Computed values

Task: estimate the r2SCAN with hybrid band edges result for an a-Ta0.7Si0.3O2.35/GaN gate stack (remark: a learned potential made the glass; this method failed a lab check: barrier for electrons).
Answer: conduction-band offset (insulator minus the semiconductor) 1.46 eV